Computed values

Q: What does r2SCAN, harmonic give for Nb₃AsTe₃ (P6₃/m)?
A: The mean force constant of Te by r2SCAN is 141 N/m.